First-principles data

## Sc- and W-codoped o-ZrO2 (Pca2₁), Sc at 12.5% and W at 6.25% of the cation sublattice, σ = 0, Zr26Sc4W2O64 SQS (one configuration), homogeneous P reversal through P4_2/nmc
LDA results
remark: the same calculation in r2SCAN+rVV10 missed its lab check; real films switch at far lower fields
intrinsic coercive field from the maximum slope of the switching path, forward: 10.2 MV/cm
backward intrinsic coercive field (maximum-slope estimate from the switching path): 9.1 MV/cm

## amorphous indium zinc oxide with an atomic In:Zn ratio of 1:5, O atom (neighbours Zn at 1.90 Å (which has 4 O), Zn at 1.92 Å (4 O), Zn at 2.00 Å (3 O), Zn at 2.00 Å (4 O); 2.61 Å from the defect) at an O vacancy (charge 0; the missing O was bonded to 4 Zn; nearest metals Zn at 1.6 Å, Zn at 1.7 Å, Zn at 1.8 Å, Zn at 2.5 Å and In at 3.0 Å)
LAK with a full core hole on r2SCAN geometries results
remark: such values missed their lab check; a learned potential made the glass; it may ionize in a larger cell
ΔE_onset (O K-edge XAS, relative to the same atom without the defect): 0.02 eV
O K-edge absorption centroid shift relative to the same atom without the defect: -0.18 eV

## Si(100)-(2×1) with one Si–OH and one Si–H on every dimer (same-side OH ordering along the row), reaction O-H* + O-AlMe(OiPr)* → (O)2Al(OiPr)* + CH4 (later ligand exchange; following O-H* + AlMe2(OiPr) → O-AlMe(OiPr)* + CH4; the grafted Al is bonded to one O and one OH of the surface), cell area 1.18 nm²
RPBE//r2SCAN+rVV10 results
remark: not checked against measurements
reaction energy to the separated products: -0.86 eV
ΔE_rxn to the adsorbed products, prior to product desorption: -0.75 eV
energy of desorption of the volatile reaction product: -0.12 eV

## CH3OH on EtCp-precovered Ir(211) (1.6 EtCp/nm²), supercell area of 1.82 nm²
RPBE//rev-vdW-DF2 results
remark: the same calculation in rev-vdW-DF2 missed its lab check on clean surfaces; the clean surface's cell may differ in width
change in adsorbate binding energy from the clean surface (positive = weakened, negative = strengthened): 0.20 eV

## beta-Ga2O3 (C2/m), Sn on Ga's site next to a vacancy of Ga, charge 0, spin 1, on the Ga site with 4 O at a mean 1.84 Å and the Ga site with 4 O at a mean 1.84 Å, about C2h symmetry, nucleus: O with 2 Ga at 1.98 Å, with the most spin, mean of 2 alike
DD-PBE0 on HSE06 geometries results
isotropic part of the ¹⁷O hyperfine tensor: -23.6 MHz
¹⁷O dipolar hyperfine coupling T (A∥ = a_iso + 2T): -68.2 MHz
¹⁷O NQCC: -14.9 MHz
integrated spin magnetization in the atom's Voronoi volume: 0.942 electrons

## elementary step SiH2I2* → SiH2I* + I* on the Pt-precovered (17.7 per nm²) Si-terminated PtSi(011) surface, axes b < a < c, supercell area of 1.58 nm²
optB88-vdW//rev-vdW-DF2 results
remark: not checked against measurements; an adsorbed state may be short-lived; it may split as it lands; the surface itself rearranges
reaction energy with each species adsorbed separately: -1.37 eV

## a-InGaZnO4 model prepared by cooling at 270 K/ps, Zn atom (bonded to 4 O; 3.72 Å from the defect) at an O vacancy with one H 4.0 Å away (charge -1; as H on metal; the missing O was bonded to 2 In and 1 Ga; the metals nearest to the vacant site are Zn at 1.7 Å, In at 2.0 Å, In at 2.5 Å, Zn at 3.0 Å and Ga at 3.5 Å)
LAK on r2SCAN geometries results
remark: such values missed their lab check; a learned potential made the glass; it may ionize in a larger cell; metals trap two of the electrons, and in HSE06 such forms are almost never as stable as charge +1
⁶⁷Zn quadrupole coupling C_Q (eQV_zz/h): -19.7 MHz

## GaN (gallium(III) nitride), Be interstitial complexed with a Ca atom occupying a Ga lattice site, charge +1, C1 but nearly Cs symmetry, local vibrational mode: the 7th highest of 9 found about its light atoms, mostly of atoms other than the defect's Be, in a phonon gap
r2SCAN results
remark: further local modes may be missing
normalized kinetic energy distribution (KED) weight in the mode for a neighboring N atom 1.68 Å away from the defect's Be: 0.33
normalized kinetic energy distribution (KED) weight in the mode for a neighboring N atom 1.67 Å away from the defect's Be: 0.32
normalized kinetic energy distribution (KED) weight in the mode for a neighboring N atom 1.59 Å away from the defect's Be: 0.16
fraction of the mode's kinetic energy localized on the defect's Be atom: 0.05

## SiH2Cl/NbSi2(10-12) (Si-terminated, Si precoverage 13.7 nm⁻²), supercell area of 1.53 nm²
r2SCAN+rVV10//rev-vdW-DF2 results
remark: the same calculation in rev-vdW-DF2 missed its lab check on clean surfaces; the surface itself rearranges; the layer has a lower arrangement that the search missed
formation energy E_f with respect to gaseous SiH4, HCl and H2: -1.72 eV
change in adsorbate binding energy from the clean surface (positive = weakened, negative = strengthened): 0.13 eV

## clean Cu2O(111) surface, reaction CuCl(CO)2* + H* (on O) → Cu vacancy holding 1 H + CuCl(CO)2(g) at a top Cu atom (originally bonded to 1 O), 1.24 nm² supercell
rev-vdW-DF2//r2SCAN+rVV10 results
remark: not checked against measurements; a state may be metastable; its electronic state is in doubt
E_des of the etch product: 2.22 eV

## the reaction SiBr2N(CH3)2* → N(CH3)2* + SiBr2* on Si-terminated Mo5Si3(110)
harmonic transition-state theory on RPBE//rev-vdW-DF2 results
log10 of the forward rate coefficient in s⁻¹ at 200 °C: 10.7
log10 of the forward rate coefficient in s⁻¹ at 300 °C: 11.3
log10 of the forward rate coefficient in s⁻¹ at 400 °C: 11.7
log10 k_b (s⁻¹ per site, unit coverages) at 300 °C: 4.3

## Si–Ge bond cleavage in Si(OH)2F-GeH3 (a cluster model of SiGe) by HF2⁻ in aqueous solution, microsolvated by 3 extra waters, 1 mol/L etchant, associative route
PBE0-D3(BJ)/SMD//B3LYP-D4 results
remark: this method missed its lab check
Gibbs free energy of the product complex relative to the separated reactants at 25 °C: -87.7 kJ mol⁻¹

## AlSb (aluminum antimonide), N atom occupying a Sb lattice site
HSE06 results
remark: unreliable, as a larger cell changes the relaxation energy greatly
lattice relaxation energy for hole capture by the -1 charge state: 0.08 eV

## corundum (aluminum oxide), Mo atom occupying an Al lattice site, total magnetization (μB): 3 for q = 0, 2 for q = -1
HSE06 results
configuration coordinate displacement ΔQ for the 0/-1 transition: 1.28 amu^½ Å
largest atomic displacement between the 0 and -1 charge states: 0.10 Å

## freestanding Hf0.5Zr0.5O2 membrane with (001) faces and 6 cation layers, derived from the tetragonal P42/nmc polymorph, indices based on a 3.6 × 3.6 × 5.2 Å unit cell, alternating Hf/Zr layers, 2 substitution(s) of 2 F for one O per 26 Å² on each side
r2SCAN+rVV10 results
remark: the same calculation in HSE06 missed its lab check; it may have no barrier to the lower form; only metastable; the k-mesh can miss a band edge
E_vac − E_VBM(bulk) averaged over both surfaces: 8.72 eV

## F-doped silicon oxide (SiOF) with 7 at.% F (amorphous Si36F8O68 model), reaction Si-F + H2S → Si-SH + HF of one molecule with one Si-F bond, mean from a sample of 3 typical bonds
r2SCAN+rVV10 results
remark: this method missed its lab check on reaction energies; the glass is a bond-switching model
energy change on reaction (starting from the free gas and the empty glass, by-product lost to the gas phase, negative if energetically favoured): 1.03 eV